First-principles data

At the LAK on r2SCAN geometries level, an O atom (neighbours Zn at 1.94 Å (which has 3 O), Zn at 2.06 Å (4 O), In at 2.11 Å (5 O), In at 2.22 Å (5 O); 2.9 Å from the defect) at an O vacancy (charge +1; the missing O was bonded to 1 In and 3 Zn; nearest metals Zn at 1.9 Å, Zn at 2.0 Å, Zn at 2.4 Å, In at 2.6 Å and Zn at 3.1 Å) in amorphous indium zinc oxide with an atomic In:Zn ratio of 1:3 (remark: a learned potential made the glass; it may ionize in a larger cell; this form is never the stable one in HSE06) shows a net s spin on the atom (in its PAW sphere) of 0.005 electrons and a net p spin on the atom (in its PAW sphere) of 0.034 electrons.
At the r2SCAN level, a Ga atom (neighbours O at 1.84, 1.85, 1.89 and 1.91 Å; nearest metal Ga at 3.01 Å; 4.41 Å from the defect) at an O vacancy holding one H (charge 0; as H on metal; the missing O was bonded to 3 Ga; nearest metals Ga at 1.8 Å, Ga at 1.8 Å, Ga at 2.5 Å, Ga at 3.1 Å and Ga at 3.4 Å) in Ga2O3 in the amorphous state (remark: a learned potential made the glass; this form is never the stable one in HSE06) shows a net s spin on the atom (in its PAW sphere) of 0.005 electrons, a net p spin on the atom (in its PAW sphere) of 0.005 electrons and a net d spin on the atom (in its PAW sphere) of 0.001 electrons.
According to LAK on r2SCAN geometries, a Zn atom (neighbours O at 2.00, 2.13, 2.14 and 2.24 Å; nearest metal Zn at 2.81 Å; 1.55 Å from the defect) with the most spin in its sphere at an O vacancy (charge +1; the missing O was bonded to 1 Ga and 3 Zn; nearest metals Zn at 1.6 Å, Zn at 1.7 Å, Zn at 2.4 Å, Ga at 3.1 Å and Ga at 3.3 Å) in amorphous Ga-Zn oxide (Ga:Zn = 1:1) (remark: a learned potential made the glass; this form is never the stable one in HSE06) has a net s spin on the atom (in its PAW sphere) of 0.074 electrons, a net p spin on the atom (in its PAW sphere) of 0.057 electrons and a net d spin on the atom (in its PAW sphere) of 0.005 electrons.
At the LAK on r2SCAN geometries level, an O atom (neighbours Ga at 1.83 Å (which has 4 O), Ga at 1.89 Å (3 O), Ga at 1.91 Å (5 O); 2.71 Å from the defect) at an O vacancy holding one H (charge 0; as H on metal; the missing O was bonded to 3 Ga; nearest metals Ga at 1.7 Å, Ga at 2.0 Å, Ga at 2.1 Å, Ga at 3.4 Å and Ga at 3.6 Å) in amorphous indium gallium zinc oxide with an atomic ratio of In:Ga:Zn = 1:3:2 (remark: a learned potential made the glass; this form is never the stable one in HSE06) shows a net s spin on the atom (in its PAW sphere) of 0.005 electrons and a net p spin on the atom (in its PAW sphere) of 0.037 electrons.
According to LAK on r2SCAN geometries, an O atom (neighbours Ga at 1.86 Å (which has 4 O), In at 2.14 Å (5 O), In at 2.24 Å (7 O), In at 2.26 Å (4 O); 2.97 Å from the defect) at an O vacancy (charge +1; the missing O was bonded to 2 In and 1 Ga; nearest metals In at 1.8 Å, In at 2.1 Å, Ga at 2.6 Å, Ga at 3.2 Å and Ga at 3.4 Å) in amorphous indium gallium oxide with an atomic In:Ga ratio of 2:1 (remark: a learned potential made the glass; this form is never the stable one in HSE06) has a net s spin on the atom (in its PAW sphere) of 0.005 electrons and a net p spin on the atom (in its PAW sphere) of 0.040 electrons.
According to HSE06 on r2SCAN geometries, an H atom (neighbours Ga at 1.66 Å (which has 3 O), Zn at 1.75 Å (3 O); nearest O at 2.65 and 2.68 Å) at an O vacancy holding one H (charge 0; as H on metal; the missing O was bonded to 1 In, 1 Ga and 2 Zn; nearest metals Ga at 1.9 Å, Zn at 2.0 Å, In at 2.2 Å, Zn at 2.7 Å and Ga at 3.5 Å) in low-density a-InGaZnO4 (ρ = 5.53 g/cm³) (remark: a learned potential made the glass; it may ionize in a larger cell; this form is never the stable one in HSE06) has a net s spin on the atom (in its PAW sphere) of 0.007 electrons.
At the HSE06 on r2SCAN geometries level, an H atom (neighbours Zn at 1.70 Å (which has 4 O), In at 2.28 Å (4 O); nearest O at 2.39 and 2.46 Å) with the most spin in its sphere at interstitial H (charge 0; as H on metal; nearest metals Zn at 1.7 Å, In at 2.3 Å, In at 2.5 Å, In at 3.1 Å and Zn at 3.2 Å) in amorphous indium gallium zinc oxide with an atomic ratio of In:Ga:Zn = 5:1:6 (remark: a learned potential made the glass; the structure isn't a minimum in HSE06; this form is never the stable one in HSE06) shows a net s spin on the atom (in its PAW sphere) of 0.233 electrons.
At the HSE06 on r2SCAN geometries level, an In atom (neighbours O at 2.05, 2.11, 2.24 and 2.26 Å; nearest metal Ga at 2.93 Å; 1.87 Å from the defect) with the most spin in its sphere at an O vacancy (charge +1; the missing O was bonded to 3 In and 1 Ga; nearest metals In at 1.9 Å, In at 2.1 Å, Ga at 2.4 Å, In at 2.6 Å and In at 3.8 Å) in amorphous indium gallium oxide with an atomic In:Ga ratio of 1:1 (remark: a learned potential made the glass; this form is never the stable one in HSE06) shows a net s spin on the atom (in its PAW sphere) of 0.118 electrons, a net p spin on the atom (in its PAW sphere) of 0.088 electrons and a net d spin on the atom (in its PAW sphere) of 0.005 electrons.
At the r2SCAN level, an In atom (neighbours O at 2.09, 2.11, 2.13 and 2.36 Å; nearest metal Ga at 3.09 Å; 1.88 Å from the defect) at an O vacancy (charge +1; the missing O was bonded to 1 In and 2 Ga; nearest metals Ga at 1.8 Å, In at 1.9 Å, Ga at 2.8 Å, Ga at 3.2 Å and Ga at 3.6 Å) in amorphous indium gallium zinc oxide with an atomic ratio of In:Ga:Zn = 2:3:1 (remark: a learned potential made the glass; this form is never the stable one in HSE06) shows a net s spin on the atom (in its PAW sphere) of 0.065 electrons, a net p spin on the atom (in its PAW sphere) of 0.058 electrons and a net d spin on the atom (in its PAW sphere) of 0.007 electrons.
According to HSE06 on r2SCAN geometries, an O atom (neighbours Ga at 1.88 Å (which has 4 O), Ga at 1.92 Å (3 O), Ga at 1.96 Å (5 O); 2.39 Å from the defect) at an O vacancy (charge +1; the missing O was bonded to 1 In and 2 Ga; nearest metals Ga at 1.5 Å, Ga at 2.5 Å, In at 2.6 Å, In at 3.4 Å and Ga at 3.6 Å) in amorphous indium gallium oxide with an atomic In:Ga ratio of 1:5 (remark: a learned potential made the glass; this form is never the stable one in HSE06) has a net s spin on the atom (in its PAW sphere) of 0.010 electrons and a net p spin on the atom (in its PAW sphere) of 0.051 electrons.
According to HSE06 on r2SCAN geometries, an O atom (neighbours Ga at 1.87 Å (which has 3 O), Zn at 1.99 Å (4 O), Zn at 2.07 Å (4 O), In at 2.50 Å (6 O); 1.61 Å from the defect) at an O vacancy (charge +1; the missing O was bonded to 2 Ga and 1 Zn; nearest metals Ga at 1.1 Å, Ga at 2.1 Å, Zn at 2.4 Å, Zn at 3.1 Å and Zn at 3.6 Å) in amorphous In-Ga-Zn oxide (In:Ga:Zn = 1:3:6) (remark: a learned potential made the glass; this form is never the stable one in HSE06) has a net s spin on the atom (in its PAW sphere) of 0.005 electrons and a net p spin on the atom (in its PAW sphere) of 0.080 electrons.
At the HSE06 on r2SCAN geometries level, a Zn atom (neighbours O at 2.00, 2.02, 2.16, 2.25 and 2.25 Å; H at 1.77 Å; nearest metal Zn at 2.88 Å; 1.77 Å from the defect) at an O vacancy holding two H (charge +1; as two H on metals; the missing O was bonded to 2 In and 2 Zn; nearest metals Zn at 1.9 Å, In at 2.1 Å, In at 2.3 Å, Zn at 3.0 Å and Zn at 3.4 Å) in amorphous In-Zn oxide (In:Zn = 1:2) (remark: a learned potential made the glass; this form is never the stable one in HSE06) shows a net s spin on the atom (in its PAW sphere) of -0.004 electrons, a net p spin on the atom (in its PAW sphere) of 0.005 electrons and a net d spin on the atom (in its PAW sphere) of 0.052 electrons.
According to r2SCAN, an O atom (neighbours Ga at 1.82 Å (which has 5 O), Ga at 1.85 Å (4 O), Zn at 2.14 Å (4 O); 1.62 Å from the defect) at an O vacancy holding one H (charge 0; as H on metal; the missing O was bonded to 2 Ga and 2 Zn; nearest metals Zn at 1.8 Å, Ga at 1.9 Å, Zn at 2.2 Å, Ga at 2.3 Å and Ga at 3.2 Å) in amorphous gallium zinc oxide with an atomic Ga:Zn ratio of 5:1 (remark: a learned potential made the glass; this form is never the stable one in HSE06) has a net s spin on the atom (in its PAW sphere) of 0.005 electrons and a net p spin on the atom (in its PAW sphere) of 0.106 electrons.
According to HSE06 on r2SCAN geometries, an In atom (neighbours O at 2.09, 2.14, 2.18, 2.28 and 2.42 Å; nearest metal In at 3.13 Å; 2.01 Å from the defect) at an O vacancy (charge +1; the missing O was bonded to 2 In and 1 Ga; nearest metals Ga at 1.7 Å, In at 2.0 Å, In at 2.3 Å, Ga at 3.4 Å and Ga at 3.4 Å) in amorphous indium gallium oxide with an atomic In:Ga ratio of 1:2 (remark: a learned potential made the glass; this form is never the stable one in HSE06) has a net s spin on the atom (in its PAW sphere) of 0.049 electrons, a net p spin on the atom (in its PAW sphere) of 0.029 electrons and a net d spin on the atom (in its PAW sphere) of 0.009 electrons.
According to r2SCAN, a Zn atom (neighbours O at 1.87, 1.91 and 1.97 Å; nearest metal Ga at 3.05 Å; 2.57 Å from the defect) at an O vacancy (charge +1; the missing O was bonded to 2 Ga and 1 Zn; nearest metals Ga at 1.9 Å, Zn at 2.6 Å, Ga at 2.9 Å, Zn at 3.1 Å and Zn at 3.2 Å) in amorphous indium gallium zinc oxide with an atomic ratio of In:Ga:Zn = 1:1:2 (remark: a learned potential made the glass; this form is never the stable one in HSE06) has a net s spin on the atom (in its PAW sphere) of 0.004 electrons, a net p spin on the atom (in its PAW sphere) of 0.007 electrons and a net d spin on the atom (in its PAW sphere) of 0.007 electrons.
At the r2SCAN level, an O atom (neighbours Ga at 1.87 Å (which has 4 O), Ga at 1.88 Å (4 O), Ga at 1.99 Å (4 O); 2.62 Å from the defect) at an O vacancy (charge +1; the missing O was bonded to 1 Ga and 2 Zn; nearest metals Ga at 1.8 Å, Zn at 2.1 Å, Zn at 2.3 Å, Zn at 3.2 Å and Ga at 3.4 Å) in amorphous gallium zinc oxide with an atomic Ga:Zn ratio of 1:2 (remark: a learned potential made the glass; it may ionize in a larger cell; this form is never the stable one in HSE06) shows a net s spin on the atom (in its PAW sphere) of 0.012 electrons and a net p spin on the atom (in its PAW sphere) of 0.046 electrons.